Computed values

When the reaction aniline → C6H6N* + H* (by C-H scission, on the surface's metal atoms) on bare tetragonal W2N(001), of the β-Mo2N type (lateral cell area 1.46 nm², under 10 Pa of gas) is calculated with transition-state theory on rev-vdW-DF2//r2SCAN+rVV10 (remark: this method missed its lab check on sticking probabilities; assumes that the H is carried off; its electronic state is in doubt; the slab has a lower form), the base-10 logarithm of the per-site net rate in s⁻¹ at 150 °C, assuming no competing reactions is 4.4, the base-10 logarithm of the per-site net rate in s⁻¹ at 250 °C, assuming no competing reactions is 4.4, the base-10 logarithm of the per-site net rate in s⁻¹ at 350 °C, assuming no competing reactions is 4.3 and the base-10 logarithm of the per-site net rate in s⁻¹ at 450 °C, assuming no competing reactions is 4.3.

We ran transition-state theory on optB88-vdW//r2SCAN+rVV10 on the reaction Mo(CO)6 → MoC6O6(NH2)* (in which the surface's Si-N bond parts, with what it took from the surface in brackets) at a full inhibitor layer of benzotriazole (bound by benzotriazole + NH2* → C6H4N3* + NH3; 3.4 per nm²), less one molecule per cell, on NH2/NH-terminated amorphous Si3N4 (4.3 NH2/nm², 4.3 NH/nm²) (lateral cell area 1.16 nm², under 10 Pa of gas) (remark: not checked against measurements; from a constrained structure, not a true saddle; its edge-sharing tetrahedra may be unusually reactive; one patch of a glass that a learned potential made; the final products' energy is unknown; the slab has a lower form; with estimated vibrations) and found that its base-10 logarithm of the per-site net rate in s⁻¹ at 150 °C, assuming no competing reactions is -34.6, its base-10 logarithm of the per-site net rate in s⁻¹ at 250 °C, assuming no competing reactions is -28.0 and its base-10 logarithm of the per-site net rate in s⁻¹ at 350 °C, assuming no competing reactions is -23.6.

We ran transition-state theory on optB88-vdW//r2SCAN+rVV10 on the reaction BuSH → C4H9S* + H* (BuSH = butanethiol) on clean Mo(110) (lateral cell area 1.12 nm², under 10 Pa of gas) (remark: r2SCAN+rVV10 missed its lab check on sticking probabilities; with estimated vibrations) and found that its base-10 logarithm of the per-site net rate in s⁻¹ at 150 °C, assuming no competing reactions is 4.4, its base-10 logarithm of the per-site net rate in s⁻¹ at 250 °C, assuming no competing reactions is 4.4, its base-10 logarithm of the per-site net rate in s⁻¹ at 350 °C, assuming no competing reactions is 4.3 and its base-10 logarithm of the per-site net rate in s⁻¹ at 450 °C, assuming no competing reactions is 4.3.

When the reaction Hf(NEtMe)4 → HfC12H32N4(H)* (in which the surface's O-H bond parts, with what it took from the surface in brackets; Hf(NEtMe)4 = tetrakis(ethylmethylamido)hafnium) at a full inhibitor layer of (dimethylamino)trimethylsilane (bound by SiMe3(NMe2) + H* → SiC3H9* + C2H7N; 2.5 per nm²) on OH-terminated amorphous HfO2 (6.7 OH nm⁻²) (lateral cell area 1.19 nm², under 10 Pa of gas) is calculated with transition-state theory on optB88-vdW//r2SCAN+rVV10 (remark: not checked against measurements; a product has no bond to the surface, and might desorb; an unconfirmed saddle; one patch of a glass that a learned potential made; the product can fall back, so it assumes a further step that takes 1 s; with estimated vibrations), the base-10 logarithm of the per-site net rate in s⁻¹ at 150 °C, assuming no competing reactions is -9.1, the base-10 logarithm of the per-site net rate in s⁻¹ at 250 °C, assuming no competing reactions is -11.3 and the base-10 logarithm of the per-site net rate in s⁻¹ at 350 °C, assuming no competing reactions is -12.7.

When the reaction [C6H5N]H* + Hf(NMe2)4 → [C6H5N]Hf(NMe2)3* + HNMe2 (Hf(NMe2)4 = tetrakis(dimethylamido)hafnium) at a full inhibitor layer of aniline (bound by aniline + OH* → C6H6N* + H2O; 4.5 per nm²) on OH-terminated amorphous Al2O3 (7.2 OH nm⁻²) (lateral cell area 1.11 nm², under 10 Pa of gas) is calculated with transition-state theory on rev-vdW-DF2//r2SCAN+rVV10 (remark: not checked against measurements; from a constrained structure, not a true saddle; one patch of a glass that a learned potential made; the final products' energy is unknown; the slab has a lower form; with estimated vibrations), the base-10 logarithm of the per-site net rate in s⁻¹ at 150 °C, assuming no competing reactions is -61.4, the base-10 logarithm of the per-site net rate in s⁻¹ at 250 °C, assuming no competing reactions is -50.7 and the base-10 logarithm of the per-site net rate in s⁻¹ at 350 °C, assuming no competing reactions is -43.4.

We ran transition-state theory on r2SCAN+rVV10 on the reaction IMe → C5H7N2* + H* (by C-H scission; IMe = 1,3-dimethylimidazol-2-ylidene) on clean W(110) (lateral cell area 1.13 nm², under 10 Pa of gas) (remark: this method missed its lab check on sticking probabilities; assumes that the H is carried off) and found that its base-10 logarithm of the per-site net rate in s⁻¹ at 150 °C, assuming no competing reactions is 1.8, its base-10 logarithm of the per-site net rate in s⁻¹ at 250 °C, assuming no competing reactions is 3.8, its base-10 logarithm of the per-site net rate in s⁻¹ at 350 °C, assuming no competing reactions is 4.3 and its base-10 logarithm of the per-site net rate in s⁻¹ at 450 °C, assuming no competing reactions is 4.3.

We ran transition-state theory on rev-vdW-DF2//r2SCAN+rVV10 on the reaction [C2H3O2]* + Ru(dmpd)2 → dmpd* + [C2H3O2]Ru(dmpd)* (Ru(dmpd)2 = bis(2,4-dimethylpentadienyl)ruthenium) at a full inhibitor layer of acetic acid (bound by AcOH → C2H3O2* + ½ H2; 7.6 per nm²), less one molecule per cell, on clean Ru(0001) (lateral cell area 1.57 nm², under 10 Pa of gas) (remark: not checked against measurements; from a constrained structure, not a true saddle; the final products' energy is unknown; with estimated vibrations) and found that its base-10 logarithm of the per-site net rate in s⁻¹ at 150 °C, assuming no competing reactions is -62.2, its base-10 logarithm of the per-site net rate in s⁻¹ at 250 °C, assuming no competing reactions is -50.8 and its base-10 logarithm of the per-site net rate in s⁻¹ at 350 °C, assuming no competing reactions is -43.1.

We ran transition-state theory on r2SCAN+rVV10 on the reaction Ru(EtCp)2 → Ru(EtCp)* + EtCp* (Ru(EtCp)2 = bis(ethylcyclopentadienyl)ruthenium) at a full inhibitor layer of benzenethiol (bound by PhSH → C6H5S* + ½ H2; 5.4 per nm²), less one molecule per cell, on clean Cu(111) (lateral cell area 1.48 nm², under 10 Pa of gas) (remark: not checked against measurements; a surface atom is drawn up, over an unknown barrier; from a constrained structure, not a true saddle; the final products' energy is unknown; with estimated vibrations) and found that its base-10 logarithm of the per-site net rate in s⁻¹ at 150 °C, assuming no competing reactions is -40.5, its base-10 logarithm of the per-site net rate in s⁻¹ at 250 °C, assuming no competing reactions is -32.9 and its base-10 logarithm of the per-site net rate in s⁻¹ at 350 °C, assuming no competing reactions is -27.6.

When the reaction N-H* + MoF6 → N-MoF5* + HF on AlN(0001) with 75% of the surface Al atoms bearing NH2 and 25% bearing NH3 (lateral cell area 1.00 nm², under 10 Pa of gas) is calculated with transition-state theory on HSE06-D3(BJ)//r2SCAN+rVV10 (remark: r2SCAN+rVV10 missed its lab check on sticking probabilities; a lower path may exist; a proton moves first, over the path's highest saddle; includes a surface proton's move; other bonds change too; the polar slab has an unscreened field), the base-10 logarithm of the per-site net rate in s⁻¹ at 150 °C, assuming no competing reactions is -3.1, the base-10 logarithm of the per-site net rate in s⁻¹ at 250 °C, assuming no competing reactions is -2.7, the base-10 logarithm of the per-site net rate in s⁻¹ at 350 °C, assuming no competing reactions is -2.4 and the base-10 logarithm of the per-site net rate in s⁻¹ at 450 °C, assuming no competing reactions is -2.1.

When the reaction Si-H* + Si2H6 → Si-SiH2(SiH3)* + H2 on H/Si(110) (1 H on each first-layer Si) (lateral cell area 1.25 nm², under 10 Pa of gas) is calculated with transition-state theory on HSE06-D3(BJ)//r2SCAN+rVV10 (remark: r2SCAN+rVV10 missed its lab check on sticking probabilities; with estimated vibrations), the base-10 logarithm of the per-site net rate in s⁻¹ at 150 °C, assuming no competing reactions is -24.7, the base-10 logarithm of the per-site net rate in s⁻¹ at 250 °C, assuming no competing reactions is -19.7, the base-10 logarithm of the per-site net rate in s⁻¹ at 350 °C, assuming no competing reactions is -16.3 and the base-10 logarithm of the per-site net rate in s⁻¹ at 450 °C, assuming no competing reactions is -13.8.

When the reaction [C2H5O]* + MoO2Cl2 → Cl* + [C2H5O]MoO2Cl at a full inhibitor layer of ethanol (bound by EtOH + OH* → C2H5O* + H2O; 4.5 per nm²) on hydroxylated monoclinic ZrO2(-111) with 4.5 bridging OH nm⁻² (lateral cell area 1.33 nm², under 10 Pa of gas) is calculated with transition-state theory on r2SCAN+rVV10 (remark: not checked against measurements; no saddle was found; other bonds change too; the products lie above the transition state; with estimated vibrations), the base-10 logarithm of the per-site net rate in s⁻¹ at 250 °C, assuming no competing reactions is 1.5, the base-10 logarithm of the per-site net rate in s⁻¹ at 400 °C, assuming no competing reactions is 4.1 and the base-10 logarithm of the per-site net rate in s⁻¹ at 550 °C, assuming no competing reactions is 4.1.

When the reaction O-H* + SiMe2(C2H4CF3)(NMe2) → O-SiMe2(C2H4CF3)* + HNMe2 (SiMe2(C2H4CF3)(NMe2) = (dimethylamino)dimethyl(3,3,3-trifluoropropyl)silane) on methylated amorphous SiO2 (a model of SiOCH), with 2.8 Si-CH3 and 1.4 OH per nm² (1.45 nm² cell, gas at 10 Pa) is calculated with transition-state theory on rev-vdW-DF2//r2SCAN+rVV10 (remark: this method missed its lab check on sticking probabilities; one patch of a glass that a learned potential made; the slab may have a lower form), the base-10 logarithm of the per-site net rate in s⁻¹ at 150 °C, assuming no competing reactions is -0.4, the base-10 logarithm of the per-site net rate in s⁻¹ at 250 °C, assuming no competing reactions is -1.0, the base-10 logarithm of the per-site net rate in s⁻¹ at 350 °C, assuming no competing reactions is -1.4 and the base-10 logarithm of the per-site net rate in s⁻¹ at 450 °C, assuming no competing reactions is -1.7.